Calculated properties

When a Zn atom (bonded to 4 O at 1.90 to 1.98 Å) in a-InGaZnO<sub>4</sub> at a low density of 4.75 g/cm³ (quenched, defect-free, sample ID 4) is calculated with r2SCAN with semicore states (remark: such values missed their lab check; a learned potential made the glass), the C_Q (e²qQ/h) of ⁶⁷Zn is -6.1 MHz.